crystal, symmetry, system, theory, remark, result
alpha-gallium oxide, "R-3c, No. 167", "V_O, charge +2, no free-carrier scattering, 1e20 defects/cm³", r2SCAN + T-matrix and Boltzmann transport, this method missed its lab check on dopants that give free carriers; the defect's scattering is probably a little low; the change in the bonds probably reaches beyond the atoms calculated; a lower structure may have been missed; this charge state may not be the stable one, mean phonon-defect scattering rate τ⁻¹ at a frequency of 1.5 THz 3.3 ns⁻¹; mean phonon-defect scattering rate τ⁻¹ at a frequency of 2 THz 11 ns⁻¹; mean phonon-defect scattering rate τ⁻¹ at a frequency of 3 THz 57 ns⁻¹; mean phonon-defect scattering rate τ⁻¹ at a frequency of 4 THz 81 ns⁻¹; mean phonon-defect scattering rate τ⁻¹ at a frequency of 6 THz 65 ns⁻¹; mean phonon-defect scattering rate τ⁻¹ at a frequency of 8 THz 130 ns⁻¹
amorphous silicon oxycarbide with 9% C and no H (modelled as Si42C10O64), -, "reaction Si-C + H2 → Si-H + H-C of one molecule with one Si-C bond, lowest found in a search over such bonds", PBE0-D3(BJ) on r2SCAN+rVV10 geometries, the same calculation in r2SCAN+rVV10 missed its lab check on reaction energies; the glass is a bond-switching model, "energy of reaction from the separated gas molecule and glass, negative when energetically favored -1.39 eV"
Al5Mo, R-3c, "jump of one host Al atom into a neighboring Al vacancy, 2.83 Å jump with fractional vector -0.33, -0.67, 0, from the 12c Al site to an equivalent one", LAK + a wind-force scattering model, the same calculation in r2SCAN missed its lab check; its sign is often wrong in transition metals, "wind effective valence times resistivity, K, with the current parallel to the atomic jump (negative sign for a wind force along the electron flow) -54 micro-ohm cm"
F_O defect in a-Ga-Zn-O (Ga/Zn = 1/2), -, "at an O site originally bonded to Zn at 1.95 Å, Zn at 1.97 Å, Zn at 2.00 Å, Zn at 2.02 Å, Fermi level at the conduction band minimum, against ½F2 and ½O2", HISS, a learned potential made the glass; not checked against measurements; one site in one model, energy required to form the defect in charge state +1 -0.31 eV
N vacancy in the near-interface region of Si3N4 on polar-face GaN, -, "1.4 Å into the GaN from interface 1, the Ga face, (0001), of GaN against Si3N4, at a site bonded to 4 Ga", HSE06, one site in one model; this method missed its lab check, effective correlation energy U_eff at charge state +2 -0.17 eV; effective correlation energy U_eff at charge state +1 2.66 eV; effective correlation energy U_eff at charge state 0 0.18 eV
polar orthorhombic (Pca21) HfO2 with Mg on 3.12% of the cation sites and compensating vacancies on 1.56% of the O sites, -, "clamped to the polar phase's (111) plane at +3% biaxial strain, in its own lowest orientation, one quasi-random Hf31MgO63 cell", r²SCAN, not checked against measurements, computed electronic band gap (counting any defect levels) 4.34 eV
gas-phase ion-pair formation e⁻ + Al(iBu)2 → Al(iBu)⁺ + iBu⁻ + e⁻, -, -, r2SCAN-D4//ωB97X-D3(BJ), not checked against measurements, "Eth (thermochemical, 0 K) 8.93 eV"
single N-for-O substitution in an amorphous oxide with cation composition In:Ga:Zn = 2:1:1, -, "charge -1, as a nitride ion, with N bonded to Zn at 1.88 Å, Ga at 1.90 Å, Ga at 2.03 Å, In at 2.20 Å", r²SCAN, a learned potential made the glass, highest harmonic vibrational frequency of the defect atoms (host fixed) 680 1/cm; atoms-in-molecules (AIM) charge on that nitrogen atom -1.56 e
Al on In's site with added H near the interface of amorphous HfO2 on amorphous In2O3, -, 6.7 Å into the amorphous In2O3 from interface 1, HSE06, one site in one model; not checked against measurements, "hydrogen binding energy (positive when bound, relative to the free atom) for EF at the top of the valence band of amorphous In2O3 5.52 eV; binding energy of H relative to a free H atom (positive if bound), Fermi level at midgap of amorphous In2O3 4.50 eV; binding energy with respect to atomic H (positive = exothermic binding) at EF = EC of amorphous In2O3 3.48 eV"
"clean Si(001)-2×1, with its top layer of Ge", -, "reaction Si (adatom) + Ge (top layer) → Si (top layer) + Ge (adatom) (incorporation of an adatom), 2.36 nm² cell", HSE06-D3(BJ)//r2SCAN+rVV10, not checked against measurements, "incorporation energy, with negative values meaning that incorporation is favored -0.28 eV"
gallium antimonide (GaSb), "F-43m, No. 216", "ISF lying in the (111) plane, under 2% tensile biaxial strain in the plane, repeated every 49 Å", TASK on r2SCAN geometries, not checked against measurements; a shift away from the gap comes only from the repetition, computed BGN -0.007 eV; valence-band offset relative to the perfect crystal (positive when the edge is higher) -0.002 eV; E_CBM − E_CBM(perfect crystal) 0.005 eV
gas-phase reaction Ir(C5Me5)(C2H4)2 → Ir(C2H4)2 + C5Me5, -, -, a collision-limit estimate on ωB97M(2)//PBE0-D3(BJ), not checked against measurements; far from the other functionals, "log10 k∞ (s⁻¹), upper bound, 200 °C -24.2; log10 k∞ (s⁻¹), upper bound, 300 °C -16.3; log10 k∞ (s⁻¹), upper bound, 400 °C -10.8"
w-aluminum nitride, -, "Fe_Al defect, neutral, 5 unpaired electrons, 1e20 defects/cm³, 300 K, relaxation-time approximation", HSE06 (partly with r2SCAN force constants) + T-matrix and Boltzmann transport, the same calculation in r2SCAN missed its lab check; leaves out scattering by the defect's spin or reorientation, upper cutoff frequency for 50% of the cumulative phonon thermal conductivity 3.6 THz; mean free path below which phonons carry 50% of the heat 490 nm
gaseous SeI4, -, name: selenium tetraiodide, ωB97M-V//ωB97X-D3(BJ), "not checked against measurements; probably a little low, as the bonds to iodine come out too short", electron affinity (vertical) 2.82 eV; vertical detachment energy (VDE) of the structurally rearranged anion 3.93 eV
clean (110) surface of NiAl, -, "surface Al atom (bonded to 6 Ni and 4 Al, and to O of the adsorbate; 0.1 Å above the adsorbate-free surface's top heavy atom; one of 2 alike) beside intact adsorbed SO2, coverage 1.08 per nm²", r2SCAN on r2SCAN+rVV10 geometries, -, "ground-state q_Bader(Al) 1.86 e; final-state Bader charge of Al, including the core-hole charge 0.61 e; initial-state Al 2p3/2 CLS range over like atoms (max − min) 0.06 eV"
alpha-alumina, "R-3c, No. 167", "nearest-neighbor H_i–Cl_O pair, charge +2, atom: Cl with 3 Al at 2.13 to 2.23 Å and 6 O at 2.64 to 2.71 Å, part of the defect", r²SCAN, -, Cl Bader charge q (ground state) -0.86 e